1. reaction Al(CH3CH(CH2)CH3)3* → Al(CH3CH(CH2)CH3)2* + CH3CH(CH2)CH3* on Al-terminated RuAl(100) precovered with 1.9 Me-amd per nm², 1.61 nm² cell, Me-amd: N,N'-dimethylacetamidinate: harmonic transition-state theory on RPBE//rev-vdW-DF2 (remark: the barrier may be far too high, as the path may not begin at the reactant's lowest pose; the saddle has no imaginary mode on a rigid slab; any barrier to entering the layer is left out; may be too fast, as any rise to the separated fragments isn't counted) log10 of the reaction probability per collision from the gas (300 °C, if the layer doesn't block it) -27.4
2. the aqueous cleavage of the Si-O bond of SiF3-OSi(OH)3 (a cluster model of SiO2) by HF, 2 further explicit waters, etchant at 1 mol/L, associative path: ωB97M-V/C-PCM//B3LYP-D4 (remark: this method missed its lab check; the change with temperature is unreliable) log10 of the Eyring rate per bond in s⁻¹ (80 °C, 1 mol/L of etchant) 3.0
3. amorphous In-Ga-Zn oxide (In:Ga:Zn = 3:1:1), In atom (bonded to 6 O; 3.88 Å from the defect) at an O vacancy holding one H (charge -1; as H on metal; the missing O was bonded to 2 In and 2 Zn; nearest metals Zn at 1.7 Å, In at 1.9 Å, Zn at 2.2 Å, In at 2.4 Å and Zn at 3.3 Å): r2SCAN (remark: not checked against measurements; a learned potential made the glass; it may ionize in a larger cell; metals trap two of the electrons, and in HSE06 such forms are almost never as stable as charge +1; without the cell's charged background, about 0.2 eV higher per unit of positive charge; with the core hole its sign may differ) initial-state In 1s binding-energy shift (relative to its element's mean in the defect-free film) 0.21 eV, initial-state In 1s binding-energy shift (relative to the same atom without the defect) -0.09 eV
4. atomic O on the TiN(100) surface, O coverage 9.8 atoms/nm² (7 per cell), most weakly bound adatom at its most stable site, the rest staying adsorbed: rev-vdW-DF2 (remark: metastable, as a structure with a displaced host atom lies over 1 eV lower) height of O above the clean surface's top atoms 2.05 Å, distance from O to the nearest Ti 1.62 Å, distance from O to the nearest other O of the layer 3.00 Å, Bader charge of O -0.68 e
5. gas-phase ligand exchange Ti(N(CH3)2)2Cl2 + Al(CH3)3 → Ti(N(CH3)2)2(CH3)Cl + Al(CH3)2Cl: ωB97X-D3(BJ) reaction entropy at 298 K and 1 bar 6.6 J/(mol K), zero-point contribution to the reaction enthalpy -0.2 kJ/mol
6. an O dangling bond (backed by two Al) with F in place of the O near the interface of amorphous Al2O3 on monolayer WSe2, 1.5 Å into the amorphous Al2O3 from interface 1: HISS (remark: one site in one model; not checked against measurements) passivation reaction energy (negative if exothermic) exchanging atoms with F2 molecules and O2 molecules (Fermi level at mid-gap of monolayer WSe2) -2.43 eV
7. aluminum substituted for silicon at the (111) twin boundary in MnP-structured NiSi, solute coverage of 0.88 nm⁻²: PBEsol + Landauer transport (remark: the same calculation in r2SCAN missed its lab check on pure metals' clean boundaries; the solute hardly binds there; the solute's site lies off the boundary plane; may not be converged) specific resistance added to the clean boundary's -0.010 fΩ m², specific resistance 1.47 fΩ m², mean electron reflection probability 47.7 %, Landauer conductance per area 0.3252 ×10¹⁵ S/m²
8. monolayer AlGaSeTe2 in the α-In2Se3 structure (bottom to top: Te-Al-Se-Ga-Te), the polar form is the one with its fourfold metal below, in a form with sixfold metals and the middle anion off-centre, on its own relaxed lattice: PBEsol (remark: not checked against measurements; the gap closes away from the polar form, so it's sensitive to the k-mesh; the polar form is unstable) energy relative to the polar form 0.29 meV per 5-atom cell
9. h-BN (P63/mmc), N on B's site, at the measured lattice, charge -1, spin 1/2, about Cs symmetry, nucleus: N with 2 B at 1.38 Å, 2.19 Å from the atom with the most spin: DD-PBE0 on HSE06 geometries (remark: a lower, rearranged state exists; the sign means little, as η is near 1) quadrupole coupling eQVzz/h of ¹⁴N -2.10 MHz
10. sinoite (disilicon dinitride oxide), C(N)–C(N) complex, charge -1, spin 1/2, about C1 symmetry, nucleus: O with 2 Si at 1.61 to 1.63 Å, 2.79 Å from the atom with the most spin: HSE06 net p spin on the atom (in its PAW sphere) 0.009 electrons
11. CNH on Al-terminated ZrAl3(110) with the ZrAl₃-type (D0₂₃) structure: r2SCAN+rVV10//rev-vdW-DF2 (remark: the same calculation in rev-vdW-DF2 missed its lab check) formation energy (against CH4(g), NH3(g) and H2(g)) 2.31 eV
12. O_i in a-In-Ga-Zn-O (In:Ga:Zn = 1:1:4): HSE06 (remark: a learned potential made the glass; not checked against measurements; it may sooner change its charge at some sites; a lower hop is often missed) standard deviation over sites of the lowest single-hop barrier (charge -2, the spare oxide ion moves on) 0.23 eV